Relaxed structures from a DFT study of Cu on Al's site at the Sb core of the 30° Shockley partial in AlSb (F-43m)

They can include metastable forms and reference structures, such as a clean host or a free molecule. Learned potentials proposed many of the starting structures, and made any amorphous part.

The defect in the dipole's cell (Al287CuSb288, charge -2), relaxed in r2SCAN:
576
Lattice="23.3494 -21.4254 1.0394 22.1577 21.4254 -0.9375 0 0 17.4789" pbc="T T T"
Sb 13.609 10.246 -0.398
Al 16.149 11.129 -0.262
Al 31.294 11.154 -0.33
Sb 18.727 6.683 -0.211
Sb 26.309 6.671 -0.178
Al 21.255 7.564 -0.176
Al 28.824 7.561 -0.238
Sb 21.229 10.238 -0.19
Sb 28.791 10.23 -0.242
Al 23.754 11.127 -0.185
Sb 16.183 13.812 -0.234
Al 18.723 14.699 -0.156
Al 26.276 14.701 -0.178
Sb 23.868 3.107 -0.091
Al 18.789 4.009 -0.139
Al 26.382 3.999 -0.118
Sb 23.758 13.799 -0.146
Sb 18.794 17.375 -0.064
Sb 26.31 17.366 -0.097
Al 23.995 0.435 0.04
Al 16.567 0.453 0.041
Al 21.337 18.284 -0.036
Sb 14.123 -0.487 0.122
Al 14.124 -3.163 0.291
Al 29.268 -3.116 0.254
Sb 31.911 -7.561 0.423
Sb 34.464 -3.907 0.416
Al 11.682 -6.849 0.494
Al 34.443 -6.613 0.524
Sb 11.7 -4.229 0.509
Sb 9.134 -7.622 0.645
Al 6.643 -3.083 0.767
Al 37.026 -3.064 0.91
Sb 6.759 -0.438 1.034
Al 4.313 0.447 1.033
Sb 44.904 -0.461 1.167
Al 42.408 0.445 1.232
Sb 4.642 3.117 1.332
Sb 37.193 -0.403 1.366
Al 7.233 3.957 1.488
Sb 7.242 6.662 1.505
Al 37.581 4.081 1.615
Sb 37.621 6.743 1.654
Al 9.783 7.54 1.71
Sb 12.425 3.052 1.844
Sb 35.072 3.26 1.809
Al 32.586 7.626 1.804
Sb 32.567 10.284 1.829
Al 12.34 11.171 1.762
Sb 14.906 6.678 1.869
Sb 30.094 6.682 1.938
Sb 17.428 10.245 1.936
Sb 10.332 -0.582 2.037
Al 14.936 3.993 1.951
Al 30.158 4.006 2.004
Sb 22.525 6.673 2.017
Al 17.438 7.565 1.959
Al 25.045 7.562 2.007
Sb 25.015 10.233 1.996
Al 19.961 11.131 1.992
Al 27.533 11.128 1.951
Sb 19.981 13.808 2.031
Sb 27.529 13.795 1.986
Al 22.51 14.704 2.049
Sb 32.74 -0.45 2.119
Sb 20.071 3.115 2.069
Sb 27.652 3.109 2.07
Al 22.592 4 2.082
Sb 22.57 17.378 2.141
Al 25.099 18.294 2.116
Sb 25.3 -0.458 2.22
Al 12.76 0.392 2.223
Al 20.229 0.445 2.245
Al 27.81 0.437 2.181
Sb 17.725 -0.447 2.292
Sb 20.407 -18.298 2.395
Al 22.934 -17.399 2.363
Sb 23 -14.72 2.444
Al 22.99 -6.69 2.45
Sb 22.926 -4.015 2.375
Al 17.865 -3.12 2.402
Al 25.447 -3.129 2.382
Al 17.976 -13.805 2.505
Al 25.534 -13.835 2.46
Sb 25.551 -11.153 2.486
Sb 17.978 -11.134 2.532
Al 28.083 -10.264 2.534
Al 20.496 -10.25 2.484
Sb 20.47 -7.576 2.465
Sb 28.072 -7.583 2.502
Al 15.413 -6.698 2.547
Sb 15.366 -4.025 2.495
Sb 30.563 -4.009 2.481
Al 33.09 -3.075 2.532
Al 30.605 -6.688 2.583
Al 10.391 -3.19 2.594
Al 35.055 0.721 2.617
Sb 33.165 -11.182 2.691
Al 12.934 -10.279 2.673
Sb 12.916 -7.62 2.706
Sb 35.715 -7.554 2.741
Al 7.876 -6.708 2.839
Sb 7.883 -4.059 2.903
Al 38.265 -6.7 2.98
Cu 8.192 0.459 2.985
Sb 38.326 -4.02 3.069
Al 40.891 -3.142 3.169
Sb 3.105 -0.454 3.238
Al 0.617 0.449 3.299
Sb 41.153 -0.472 3.397
Al 38.657 0.401 3.502
Sb 8.512 2.951 3.607
Sb 38.805 3.103 3.749
Al 10.998 3.906 3.93
Sb 11.082 6.618 3.916
Al 36.368 7.614 3.86
Al 33.869 4.182 4.005
Sb 33.829 6.82 3.995
Al 13.601 7.558 4.028
Sb 13.615 10.255 3.972
Al 31.308 11.153 4.034
Al 28.832 7.574 4.128
Sb 28.798 10.243 4.125
Al 16.151 11.141 4.109
Sb 16.176 13.825 4.14
Sb 16.244 3.113 4.176
Sb 31.425 3.109 4.176
Al 18.776 3.997 4.235
Al 26.383 4 4.249
Sb 18.719 6.674 4.159
Sb 26.318 6.674 4.188
Al 21.248 7.561 4.195
Sb 21.23 10.236 4.178
Al 23.755 11.13 4.184
Sb 23.77 13.805 4.22
Al 18.717 14.703 4.218
Al 26.292 14.712 4.185
Al 31.519 0.413 4.329
Sb 23.872 3.11 4.275
Sb 18.777 17.379 4.318
Sb 26.357 17.382 4.267
Al 21.317 18.283 4.337
Sb 21.534 -0.453 4.417
Sb 29.019 -0.459 4.412
Al 16.385 0.447 4.442
Al 24.036 0.439 4.397
Sb 24.18 -18.295 4.54
Sb 13.864 -0.467 4.546
Al 19.152 -17.402 4.597
Al 26.732 -17.412 4.557
Sb 26.794 -14.725 4.645
Al 21.74 -13.828 4.635
Sb 24.259 -7.583 4.644
Sb 19.146 -4.018 4.583
Sb 26.728 -4.023 4.59
Al 21.655 -3.125 4.552
Al 29.254 -3.122 4.631
Sb 19.218 -14.72 4.673
Al 29.336 -13.834 4.713
Sb 21.753 -11.148 4.666
Sb 29.361 -11.145 4.732
Al 16.72 -10.251 4.728
Al 24.28 -10.261 4.666
Sb 16.695 -7.583 4.715
Al 19.206 -6.69 4.652
Al 26.787 -6.698 4.673
Al 14.08 -3.132 4.671
Sb 14.214 -11.157 4.824
Sb 31.916 -7.556 4.792
Sb 34.483 -3.904 4.781
Al 31.901 -10.254 4.85
Al 11.618 -6.673 4.87
Al 34.45 -6.611 4.89
Sb 11.571 -3.984 4.867
Sb 9.126 -7.609 5.003
Al 6.711 -3.068 5.136
Sb 7.04 -0.416 5.124
Al 35.116 0.72 5.232
Al 37.068 -3.097 5.258
Al 4.529 0.422 5.377
Sb 44.827 -0.46 5.558
Al 42.332 0.448 5.637
Sb 37.43 -0.47 5.714
Sb 4.671 3.115 5.684
Al 7.244 4.001 5.7
Sb 7.251 6.688 5.865
Al 37.608 4.083 5.954
Sb 37.631 6.744 6.023
Sb 35.117 3.237 6.132
Al 9.795 7.546 6.059
Al 12.342 11.176 6.13
Sb 12.382 3.051 6.202
Sb 14.894 6.661 6.241
Al 32.58 7.635 6.206
Sb 32.565 10.291 6.211
Al 14.921 3.971 6.329
Al 30.147 4.011 6.341
Sb 30.088 6.686 6.307
Al 17.429 7.555 6.329
Sb 17.425 10.237 6.302
Al 27.531 11.119 6.321
Sb 20.077 3.114 6.434
Sb 27.643 3.11 6.44
Al 22.597 3.999 6.45
Sb 22.527 6.672 6.384
Al 25.047 7.559 6.373
Sb 25.013 10.23 6.364
Al 19.959 11.125 6.36
Sb 19.983 13.802 6.396
Sb 27.519 13.785 6.359
Al 22.513 14.701 6.412
Sb 32.96 -0.39 6.472
Sb 22.575 17.376 6.498
Al 25.102 18.294 6.46
Sb 17.754 -0.455 6.589
Sb 25.269 -0.462 6.612
Al 20.251 0.445 6.576
Al 27.768 0.437 6.583
Al 22.922 -17.398 6.731
Sb 20.391 -18.297 6.769
Sb 22.995 -14.718 6.813
Al 25.528 -13.826 6.823
Sb 20.468 -7.576 6.841
Al 22.988 -6.692 6.823
Sb 15.373 -4.037 6.833
Sb 22.923 -4.018 6.752
Sb 30.589 -3.987 6.845
Al 17.871 -3.126 6.756
Al 25.442 -3.131 6.756
Al 12.64 0.43 6.787
Al 17.983 -13.803 6.872
Sb 17.98 -11.132 6.906
Sb 25.551 -11.144 6.854
Al 28.086 -10.255 6.905
Al 20.497 -10.249 6.857
Sb 28.082 -7.572 6.872
Al 15.421 -6.707 6.901
Al 30.617 -6.672 6.95
Al 33.121 -3.04 6.889
Al 12.934 -10.283 7.007
Sb 12.919 -7.624 6.996
Sb 33.169 -11.178 7.06
Sb 35.712 -7.55 7.114
Al 7.871 -6.747 7.214
Al 10.367 -3.264 7.178
Sb 7.856 -4.095 7.295
Al 38.259 -6.694 7.361
Sb 38.307 -4.012 7.468
Sb 3.132 -0.448 7.517
Al 7.939 0.46 7.494
Al 40.87 -3.132 7.552
Al 0.64 0.454 7.616
Sb 10.338 -0.648 7.797
Sb 41.059 -0.455 7.819
Al 38.555 0.475 7.962
Sb 8.451 3.095 7.952
Sb 38.789 3.15 8.134
Al 36.364 7.62 8.225
Al 11.035 3.905 8.318
Al 33.868 4.06 8.347
Sb 11.06 6.615 8.287
Sb 13.609 10.247 8.34
Sb 33.854 6.731 8.352
Al 13.594 7.548 8.397
Al 31.295 11.147 8.407
Sb 16.269 3.112 8.542
Sb 31.391 3.136 8.534
Sb 18.727 6.683 8.528
Al 28.824 7.559 8.501
Sb 21.229 10.238 8.549
Sb 28.791 10.229 8.496
Al 16.15 11.129 8.476
Sb 16.183 13.812 8.505
Al 31.606 0.474 8.615
Sb 23.868 3.106 8.648
Al 18.79 4.009 8.6
Al 26.382 3.999 8.621
Sb 26.309 6.671 8.561
Al 21.255 7.564 8.563
Al 23.755 11.127 8.554
Sb 23.758 13.801 8.592
Al 18.723 14.699 8.583
Al 26.278 14.697 8.556
Sb 26.303 17.369 8.638
Sb 29.097 -0.449 8.745
Sb 18.793 17.375 8.676
Al 21.335 18.284 8.7
Sb 21.486 -0.453 8.797
Al 23.996 0.434 8.779
Al 16.557 0.453 8.782
Sb 24.187 -18.292 8.898
Al 26.735 -17.402 8.896
Al 21.642 -3.124 8.922
Sb 14.102 -0.486 8.861
Al 19.152 -17.396 8.975
Sb 19.217 -14.716 9.045
Sb 26.792 -14.719 9.005
Al 21.74 -13.826 9.006
Sb 21.757 -11.147 9.037
Al 24.283 -10.259 9.037
Sb 24.266 -7.58 9.013
Al 19.193 -6.688 9.023
Al 26.794 -6.692 9.041
Sb 19.13 -4.014 8.954
Sb 26.74 -4.015 8.957
Al 14.133 -3.166 9.032
Al 29.269 -3.117 8.994
Al 29.335 -13.836 9.076
Sb 29.36 -11.147 9.103
Al 16.709 -10.253 9.098
Sb 16.679 -7.581 9.088
Sb 14.191 -11.136 9.193
Al 31.9 -10.257 9.219
Sb 31.911 -7.559 9.163
Al 11.683 -6.858 9.233
Sb 11.703 -4.23 9.235
Sb 34.464 -3.907 9.156
Al 34.443 -6.612 9.264
Sb 9.135 -7.628 9.376
Al 6.652 -3.142 9.502
Al 37.026 -3.063 9.649
Sb 6.702 -0.453 9.671
Al 4.251 0.474 9.78
Sb 44.9 -0.461 9.904
Al 42.404 0.446 9.971
Sb 37.192 -0.403 10.104
Sb 4.614 3.135 10.063
Al 7.19 3.996 10.133
Sb 7.237 6.683 10.241
Al 37.581 4.08 10.354
Sb 37.622 6.742 10.393
Al 9.789 7.538 10.44
Sb 35.073 3.261 10.548
Al 32.587 7.623 10.543
Al 12.341 11.169 10.5
Sb 12.432 3.07 10.565
Sb 14.906 6.678 10.607
Sb 32.568 10.281 10.568
Sb 10.424 -0.667 10.724
Al 14.957 3.997 10.692
Al 30.158 4.006 10.743
Sb 30.094 6.681 10.677
Al 17.44 7.565 10.699
Al 25.045 7.56 10.746
Sb 17.427 10.245 10.675
Sb 25.013 10.232 10.735
Al 19.961 11.13 10.732
Al 27.532 11.12 10.69
Sb 27.523 13.789 10.725
Sb 20.072 3.114 10.808
Sb 27.652 3.109 10.809
Al 22.593 3.999 10.821
Sb 22.524 6.672 10.757
Sb 19.979 13.807 10.771
Al 22.509 14.701 10.788
Sb 32.739 -0.45 10.859
Al 27.811 0.437 10.92
Sb 22.563 17.376 10.88
Al 25.092 18.283 10.855
Sb 25.301 -0.458 10.958
Sb 17.724 -0.45 11.028
Al 12.811 0.44 10.987
Al 20.229 0.445 10.982
Sb 20.406 -18.298 11.135
Al 22.932 -17.397 11.097
Sb 22.928 -4.016 11.114
Al 17.871 -3.123 11.141
Al 25.448 -3.129 11.121
Sb 22.997 -14.718 11.183
Al 17.977 -13.806 11.244
Al 25.53 -13.832 11.194
Sb 25.549 -11.151 11.226
Al 20.497 -10.251 11.223
Sb 20.471 -7.577 11.204
Sb 28.071 -7.582 11.244
Al 22.991 -6.691 11.189
Sb 15.372 -4.03 11.233
Sb 30.563 -4.009 11.221
Sb 17.979 -11.136 11.27
Al 28.081 -10.262 11.276
Al 15.418 -6.703 11.285
Al 30.605 -6.688 11.323
Al 33.09 -3.075 11.272
Sb 33.164 -11.184 11.431
Al 12.936 -10.283 11.411
Sb 12.919 -7.623 11.444
Al 10.399 -3.279 11.354
Al 35.055 0.721 11.357
Sb 35.714 -7.556 11.481
Al 7.878 -6.749 11.578
Sb 7.884 -4.09 11.64
Al 38.264 -6.701 11.719
Al 8.15 0.449 11.749
Sb 38.324 -4.021 11.809
Al 40.888 -3.143 11.908
Sb 3.081 -0.461 11.979
Al 0.592 0.453 12.041
Sb 41.147 -0.473 12.135
Al 38.653 0.401 12.241
Sb 8.497 3.078 12.318
Sb 38.804 3.103 12.489
Al 36.369 7.613 12.598
Al 11.075 3.897 12.692
Al 33.869 4.182 12.744
Sb 11.071 6.608 12.659
Sb 33.829 6.82 12.735
Sb 13.609 10.245 12.712
Al 13.602 7.546 12.771
Al 16.147 11.134 12.849
Al 31.311 11.146 12.774
Sb 16.25 3.111 12.919
Sb 31.425 3.109 12.916
Sb 18.72 6.675 12.9
Sb 26.319 6.674 12.928
Al 21.25 7.561 12.935
Al 28.833 7.572 12.867
Sb 21.23 10.236 12.918
Sb 28.798 10.242 12.865
Al 23.756 11.129 12.924
Sb 16.172 13.82 12.879
Al 26.293 14.702 12.929
Sb 23.873 3.11 13.014
Al 18.782 3.998 12.975
Al 26.384 4 12.988
Sb 23.769 13.805 12.961
Al 18.713 14.699 12.958
Sb 26.345 17.377 13.009
Al 24.038 0.439 13.134
Al 31.519 0.413 13.069
Sb 18.772 17.376 13.057
Al 21.311 18.281 13.078
Sb 21.536 -0.454 13.153
Sb 29.018 -0.459 13.151
Al 16.396 0.445 13.182
Sb 24.171 -18.293 13.28
Al 19.151 -17.401 13.337
Al 26.717 -17.399 13.3
Sb 19.148 -4.019 13.322
Sb 26.728 -4.022 13.33
Al 21.657 -3.126 13.29
Sb 13.871 -0.468 13.299
Sb 19.217 -14.72 13.413
Sb 26.785 -14.717 13.386
Al 21.738 -13.827 13.376
Sb 21.752 -11.147 13.407
Al 24.279 -10.261 13.407
Sb 24.258 -7.583 13.384
Al 19.208 -6.691 13.39
Al 26.786 -6.697 13.414
Al 14.09 -3.138 13.409
Al 29.254 -3.121 13.371
Al 29.328 -13.836 13.459
Sb 29.36 -11.148 13.474
Al 16.721 -10.254 13.467
Sb 16.697 -7.585 13.455
Sb 31.915 -7.559 13.532
Sb 34.482 -3.906 13.521
Sb 14.215 -11.159 13.563
Al 31.9 -10.258 13.592
Al 11.625 -6.686 13.612
Al 34.449 -6.614 13.63
Sb 11.584 -3.995 13.63
Sb 9.131 -7.616 13.749
Al 6.718 -3.154 13.88
Al 37.066 -3.098 13.998
Sb 6.984 -0.478 13.992
Al 35.115 0.72 13.972
Al 4.457 0.439 14.122
Sb 44.814 -0.462 14.299
Al 42.321 0.449 14.376
Sb 4.647 3.117 14.43
Sb 37.429 -0.471 14.454
Al 7.213 3.981 14.522
Sb 7.249 6.673 14.604
Al 37.608 4.083 14.694
Sb 37.63 6.745 14.763
Al 9.795 7.535 14.814
Sb 35.116 3.237 14.872
Al 32.58 7.635 14.946
Al 12.34 11.17 14.872
Sb 12.392 3.041 14.968
Sb 14.893 6.66 14.985
Sb 30.088 6.687 15.047
Sb 17.424 10.236 15.042
Sb 32.565 10.291 14.954
Al 14.931 3.972 15.074
Al 30.147 4.012 15.081
Sb 22.527 6.673 15.124
Al 17.43 7.555 15.07
Al 25.048 7.559 15.113
Sb 25.013 10.23 15.104
Al 19.959 11.124 15.1
Al 27.532 11.119 15.062
Sb 19.982 13.801 15.135
Sb 27.52 13.785 15.103
Sb 32.959 -0.39 15.212
Sb 20.079 3.115 15.176
Sb 27.643 3.11 15.18
Al 22.598 4 15.189
Al 22.511 14.699 15.154
Sb 22.571 17.374 15.237
Al 25.099 18.289 15.215
Sb 17.763 -0.456 15.327
Al 20.258 0.445 15.312
Al 27.767 0.437 15.322
Sb 25.268 -0.461 15.351
Sb 20.389 -18.297 15.51
Al 22.919 -17.396 15.478
Sb 22.922 -4.017 15.492
Al 17.872 -3.127 15.495
Al 25.442 -3.13 15.495
Al 12.637 0.413 15.546
Sb 22.992 -14.717 15.554
Al 17.982 -13.802 15.613
Al 25.524 -13.826 15.572
Sb 17.979 -11.132 15.646
Sb 25.55 -11.144 15.595
Al 28.085 -10.257 15.648
Al 20.497 -10.249 15.597
Sb 20.467 -7.575 15.581
Sb 28.081 -7.573 15.611
Al 15.423 -6.707 15.64
Al 22.987 -6.691 15.564
Sb 15.375 -4.038 15.576
Sb 30.588 -3.988 15.585
Al 33.121 -3.041 15.629
Al 12.935 -10.286 15.746
Sb 12.922 -7.629 15.741
Al 30.617 -6.673 15.69
Sb 33.166 -11.187 15.8
Sb 35.71 -7.555 15.854
Al 10.37 -3.251 15.935
Al 7.874 -6.751 15.96
Al 38.257 -6.697 16.101
Sb 7.864 -4.101 16.059
Sb 38.306 -4.014 16.207
Al 40.868 -3.133 16.292
Sb 3.121 -0.456 16.271
Al 7.971 0.444 16.347
Al 0.633 0.453 16.352
Sb 10.368 -0.654 16.576
Sb 41.057 -0.456 16.561
Al 38.554 0.475 16.702
Sb 8.455 3.084 16.73
Sb 38.788 3.15 16.874
Sb 11.06 6.61 17.037
Al 36.364 7.621 16.966
Al 11.041 3.898 17.088
Al 33.868 4.06 17.087
Sb 33.854 6.731 17.093
Al 13.592 7.547 17.142
Sb 16.27 3.112 17.288
Sb 31.391 3.137 17.274
Al 31.605 0.474 17.355
Sb 21.485 -0.452 17.538
Sb 29.096 -0.449 17.485
Sb 24.188 -18.294 17.641
Al 19.151 -17.395 17.716
Al 26.739 -17.408 17.675
Sb 26.794 -14.724 17.747
Al 21.739 -13.825 17.75
Sb 19.128 -4.013 17.696
Sb 26.739 -4.015 17.696
Al 21.64 -3.123 17.662
Sb 19.217 -14.716 17.786
Al 29.339 -13.848 17.832
Sb 29.361 -11.156 17.84
Sb 21.757 -11.146 17.777
Al 16.707 -10.251 17.839
Al 24.283 -10.258 17.778
Sb 16.677 -7.579 17.83
Sb 24.265 -7.58 17.753
Al 19.192 -6.687 17.763
Al 26.794 -6.692 17.781
Sb 14.19 -11.136 17.934
Al 31.899 -10.259 17.96
